Computed values

Al(N(CH3)2)2Cl* → Al(N(CH3)2)Cl* + N(CH3)2* on the Al-terminated Al3Ta(110) surface by r2SCAN+rVV10//rev-vdW-DF2 (remark: the same calculation in rev-vdW-DF2 missed its lab check) => activation energy (Ea) relative to the adsorbed reactant state 1.04 eV, apparent activation energy relative to the gas-phase reactant -2.28 eV
Ti(NH)F2* → TiF2* + NH* on N/Ti-terminated TiN(100) by RPBE//rev-vdW-DF2 (remark: the barrier may be too low, as DFT didn't follow the whole path) => activation energy (Ea) relative to the adsorbed reactant state 2.67 eV
H loss from Si2H6* to give SiH3SiH2* and H* on the Si-terminated (112) facet of tetragonal-phase MoSi2 already carrying 19.4 Mo adatoms per nm², simulation cell of 1.24 nm² in the surface plane by rev-vdW-DF2 (remark: this method missed its lab check on clean surfaces' barriers; the surface itself rearranges; the layer rearranges into a lower form than its reference; an adsorbed state may be short-lived; it may split as it lands; only an estimate, as no saddle converged) => activation energy (Ea) relative to the adsorbed reactant state 0.07 eV
the reaction CH2C* → CHC* + H* on Ir(111) by rev-vdW-DF2 (remark: this method missed its lab check) => activation energy (Ea) relative to the adsorbed reactant state 1.44 eV
CCHCO(a) → CHC(a) + CO(a) on the rhodium (111) surface by optB88-vdW//rev-vdW-DF2 (remark: the same calculation in rev-vdW-DF2 missed its lab check) => activation energy (Ea) relative to the adsorbed reactant state 0.55 eV
reaction Ta(N(CH3)2)(NH3)* → Ta(N(CH3)2)(NH2)* + H* on N-terminated ε-TaN(10-11) by r2SCAN+rVV10//rev-vdW-DF2 (remark: the same calculation in rev-vdW-DF2 missed its lab check) => activation energy (Ea) relative to the adsorbed reactant state 0.85 eV
the reaction MoHCp2* → MoCp2* + H* on Mo(321) by RPBE//rev-vdW-DF2 => activation energy (Ea) relative to the adsorbed reactant state 0.03 eV
Cl-elimination step SiCl3N(C(CH3)(NCH3))(CH3)(ad) → SiCl2N(C(CH3)(NCH3))(CH3)(ad) + Cl(ad) on the Ni termination of δ-Ni2Si(100) (axis convention b < a < c) by optB88-vdW//rev-vdW-DF2 (remark: the same calculation in rev-vdW-DF2 missed its lab check; a lower, chelated state may have been missed; DFT didn't follow the whole path) => activation energy (Ea) relative to the adsorbed reactant state 0.38 eV